cubic titanium nitride (Fm-3m), cleavage along a (100) plane doped with O at N sites, 1 O per 4 primitive 2D cells (2.79 nm⁻²), neutral cell, cleavage plane between layers 2.12 Å apart, both faces expose Ti and N
functional: r2SCAN+rVV10 on r2SCAN geometries
remark: not checked against measurements
change in the relaxed work of separation per O atom (its segregation energy from the crystal to the new surface, negative if it embrittles): -0.33 eV
relative change in the relaxed work of separation (from the pure crystal's): -4.2 %
relaxed work of separation (both faces together): 3.43 J/m²